1. α-uranyl oxide (P-3m1, no. 164): r²SCAN+D3(BJ) formation energy -3.17 eV atom⁻¹ [measured: UO3 (phase not stated): formation enthalpy -1263.6 kJ/mol (298 K)]
2. CoPt3Se6 (R-3): DFT (PBEsol) formation energy -0.25 eV atom⁻¹
3. monoclinic ordered In0.2Al0.8As0.2P0.2Sb0.6 (Cm, no. 8): DFT (r2SCAN) formation energy -0.36 eV atom⁻¹
4. monoclinic Mo3NbS8 (Cm, no. 8), nanosheet, thickness 1 layer: rVV10 formation energy -0.92 eV atom⁻¹
5. TaWMo4RuIr (Pmm2): PET-OMat-S (machine-learned potential) formation energy -0.08 eV atom⁻¹
6. trigonal Nb3S8Ti (P-3m1, no. 164): rev-vdW-DF2 formation energy -1.26 eV atom⁻¹
7. trigonal Al2C2Ti3W (P3m1, no. 156): r²SCAN+SOC (remark: doubtful: it includes the strain energy of another functional's geometry) formation energy -0.68 eV atom⁻¹
8. tetragonal Al2SiTe (I-42d, no. 122): r²SCAN+SOC (remark: doubtful: it includes the strain energy of another functional's geometry) formation energy -0.20 eV atom⁻¹
9. orthorhombic AuPt3 (Pmmm, no. 47): AM05 (remark: doubtful: it includes the strain energy of another functional's geometry) formation energy 0.08 eV atom⁻¹
10. monoclinic BaNi3P2 (C2/m, no. 12): SevenNet-0 (machine-learned potential) formation energy -0.71 eV atom⁻¹
11. InGaAl3Sb5 (Imm2): DFT (PBEsol) formation energy -0.10 eV atom⁻¹
12. tetragonal InMg3Zn2 (P4/mmm, no. 123): hybrid DFT (HSE06) (remark: doubtful: it includes the strain energy of another functional's geometry) formation energy -0.07 eV atom⁻¹
13. trigonal Ag2Mg3Rh (P-3m1, no. 164): DFT (r2SCAN) formation energy -0.31 eV atom⁻¹
14. monoclinic CoGe4Ir2PtSi4 (P2/m, no. 10): PET-OMat-S (machine-learned potential) formation energy -0.31 eV atom⁻¹
15. tetragonal CaCu4Zn4 (I4/m, no. 87): DFT-LDA (remark: doubtful: it includes the strain energy of another functional's geometry) formation energy -0.09 eV atom⁻¹
16. rhombohedral Al4Rh3 (R-3m, no. 166): hybrid DFT (HSE06) (remark: doubtful: it includes the strain energy of another functional's geometry) formation energy -1.13 eV atom⁻¹
17. Sr4SnS5 (I4/m): SCAN (remark: doubtful: it includes the strain energy of another functional's geometry) formation energy -2.05 eV atom⁻¹
18. orthorhombic Al3Rh12Ti (Fmm2, no. 42): DFT (PBEsol) formation energy -0.47 eV atom⁻¹
19. orthorhombic Au2HfPd (Pmmn, no. 59): PET-OMat-S (machine-learned potential) formation energy -0.63 eV atom⁻¹
20. tetragonal Ca6O4S4V (I4/mmm, no. 139): DFT (r2SCAN) (remark: doubtful: it includes the strain energy of another functional's geometry) formation energy -2.37 eV atom⁻¹
21. cubic Ca6OSn2 (Fm-3m, no. 225): DFT (r2SCAN) formation energy -1.23 eV atom⁻¹
22. orthorhombic GeSi2Ti2V (Cmmm, no. 65): DFT (PBEsol) formation energy -0.50 eV atom⁻¹
23. monoclinic GePd3RuSi3 (Pm, no. 6): optPBE-vdW formation energy -0.44 eV atom⁻¹
24. Sr4CaCdPNBi2 (P4mm): rev-vdW-DF2 (remark: doubtful: it includes the strain energy of another functional's geometry) formation energy -0.85 eV atom⁻¹